r2SCAN with HSE06 band edges run on CaAg2O4 (I41/a), Nd on Ca's site, in equilibrium with the phases into which the crystal would decompose (remark: further charges may be stable) finished: energy of defect formation with the Fermi level at the gap centre = -0.92 eV
r²SCAN run on Nb0.5Cr1.5B3 (Cmcm, #63), random alloy finished: heat of mixing = 52.8 meV per atom, interaction parameter Ω = 0.704 eV per shared site, volumetric mass density = 6.04 g/cm^3, deviation from Vegard's law, (V − V_Vegard)/V_Vegard = 1.9 %
r2SCAN+rVV10 run on (10-1) C4H7N8NaO3 surface (P-1, #2), terminated by 2 N over Na finished: mean in-plane tensile surface stress = 0.4 N/m
r²SCAN run on YAg (Pm-3m), (110) surface, ending in YAg over YAg finished: surface relaxation Δz of the outer Y atoms (relative to the slab center, outward positive) = 0.02 angstrom, surface relaxation Δz of the outer Ag atoms (relative to the slab center, outward positive) = -0.22 angstrom
r²SCAN run on (20-1) Ba2BiO6Sb surface (C2/m, #12), terminated by half a plane of Bi over BaO2 finished: specific surface energy = 0.79 J m-2
HSE06 run on 2H-MoS2 (P63/mmc), Cl on S's site next to Ta on Mo's site finished: association energy for (Cl(S)–Ta(Mo)) (q = 0) formed from Cl(S) (q = +1) + Ta(Mo) (q = -1) (positive if bound) = 0.68 eV, association energy for (Cl(S)–Ta(Mo)) (q = -1) formed from Cl(S) (q = 0) + Ta(Mo) (q = -1) (positive if bound) = 0.20 eV
r2SCAN with HSE06 band edges run on brannerite-type MgV2O6 (C2/m), Mg vacancy finished: ZPL energy for electron capture by the +2 charge state = 2.57 eV, lattice relaxation energy for electron capture by the +2 charge state = 1.19 eV, peak photon energy emitted if electron capture by the +2 charge state is radiative = 1.39 eV, spectral width of the emission at room temperature (e⁻ capture, initial q = +2) = 0.64 eV
r2SCAN with HSE06 band edges run on P2S6Zn (C2/c, #15), sulfur vacancy, 8f (0.13, 0.29, 0.1) (remark: further charges may be stable) finished: ZPL energy for electron capture by the +2 charge state = 1.78 eV, lattice relaxation energy for electron capture by the +2 charge state = 0.82 eV, average phonon energy for electron capture in charge state +2 = 26 meV, lower bound on the HR factor for electron capture at charge +2 = 31.5, classical barrier for electron capture by multiphonon emission at a center of charge +2 = 0.28 eV, peak photon energy emitted if electron capture by the +2 charge state is radiative = 0.96 eV